DFT results

Experiment gives Mg2GeO4 (spinel, Fd-3m) an optical gap of 5.1 eV (film, spectroscopic ellipsometry).
Q: What does GW (G₀W₀@r²SCAN) give for γ-Mg2GeO4?
A: The theoretical band gap is 6.57 eV.

Task: estimate the r²SCAN result for Ir4 Si5 (1 0 -1) (P21/m).
Answer: work function 4.68 eV

Task: estimate the r²SCAN result for Fe3 Sn1 (Pm-3m).
Answer: density 8.49 g/cm³, energy above competing phases 92 meV/atom, cohesive energy 4.22 eV/atom and states at Fermi level 0.39 per eV per atom

Task: estimate the r²SCAN+rVV10 result for Ga1 Na1 P2 Sn1 (0001) (P63mc).
Answer: surface energy 0.65 J/m²

Task: estimate the Boltzmann equation in PET-MAD, on a structure that the potential relaxed and DFT didn't result for Ag2MgGeTe4 (I-42m) (temperature: 300).
Answer: share of the lattice thermal conductivity that is tunnelling between modes at 300 K by the Boltzmann equation in a learned potential 5.01 %, share of the heat-carrying phonons' scattering that is by four-phonon collisions at 300 K by the Boltzmann equation in a learned potential 24.2 %, free path beyond which half of the heat is carried at 300 K by the Boltzmann equation in a learned potential 49.9 nm, lattice thermal conductivity along a at 300 K by the Boltzmann equation in a learned potential 1.69 W/(m K), lattice thermal conductivity along b at 300 K by the Boltzmann equation in a learned potential 1.69 W/(m K) and lattice thermal conductivity along c at 300 K by the Boltzmann equation in a learned potential 1.53 W/(m K)

Q: What does r²SCAN+rVV10 give for r-BN (11-20)?
A: The surface energy is 4.13 J/m².

Task: estimate the HSE result for Al4 O12 Si3 (C2/m).
Answer: energy of formation -2.92 eV per atom

Q: What does r²SCAN, with independent particles give for Al1 Ba2 Bi1 S5 (Pnma) (gap: own, wavelength: 248, period: 100, width: 30, height: 150)?
A: The film's refractive index n at 248 nm is 2.60 and the film's extinction coefficient k at 248 nm is 1.20.

Task: estimate the Boltzmann equation in PET-MAD, on a structure that the potential relaxed and DFT didn't result for P1 S1 Si1 (Pbam) (temperature: 300).
Answer: mean lattice thermal conductivity at 300 K by the Boltzmann equation in a learned potential 22.46 W/(m K), lattice thermal conductivity in its best direction at 300 K by the Boltzmann equation in a learned potential 39.70 W/(m K), lattice thermal conductivity in its worst direction at 300 K by the Boltzmann equation in a learned potential 13.38 W/(m K), ratio of the best direction's lattice thermal conductivity to the worst's at 300 K by the Boltzmann equation in a learned potential 2.97, mean lattice thermal conductivity with one isotope of each element at 300 K by the Boltzmann equation in a learned potential 22.86 W/(m K) and mean width of the phonons, as a share of their frequency, at 300 K by the Boltzmann equation in a learned potential 0.60 %

Task: estimate the derived from displacements and Berry phases for the dielectric response (r²SCAN+U) result for Mn4Ti3Ge2O18 (C2/m).
Answer: lowest polar vibration 144 cm⁻¹

Task: estimate the r²SCAN+U result for Co1 Cu1 O2 (P42/mmc).
Answer: shear modulus 28 GPa and Young's modulus 79 GPa

Measurements on B1 P1 (cubic, F-43m) find a formation enthalpy of -29 kcal/mol (295 K, from violet phosphorus).
Q: What does r²SCAN+rVV10 give for B1 P1 (R3m)?
A: The energy of formation is -0.49 eV per atom.

Task: estimate the Boltzmann equation in PET-MAD, on a structure that the potential relaxed and DFT didn't result for Ga1 Ge4 Os2 Re1 (Pnn2) (temperature: 300).
Answer: share of the heat-carrying phonons' scattering that is by four-phonon collisions at 300 K by the Boltzmann equation in a learned potential 10.7 %, free path beyond which half of the heat is carried at 300 K by the Boltzmann equation in a learned potential 12.6 nm, lattice thermal conductivity along b at 300 K by the Boltzmann equation in a learned potential 1.65 W/(m K) and lattice thermal conductivity along c at 300 K by the Boltzmann equation in a learned potential 1.25 W/(m K)

Q: What does r²SCAN+rVV10 give for Ag1 Al4 K2 O8 Rb1 (P212121) (temperature: 300)?
A: The share of the heat-carrying phonons' scattering that is by four-phonon collisions at 300 K by the Boltzmann equation in r2SCAN is 16.9 % and the free path beyond which half of the heat is carried at 300 K by the Boltzmann equation in r2SCAN is 1.5 nm.

Task: estimate the r²SCAN result for Au5 Li1 Si1 (P4/mmm).
Answer: density 14.24 g/cm³, energy above competing phases 11 meV/atom, cohesive energy 3.55 eV/atom and states at Fermi level 0.28 per eV per atom

Q: What does HSE give for MoNF (P63mc) (remark: without spin-orbit coupling)?
A: The theoretical band gap is 0.00 eV.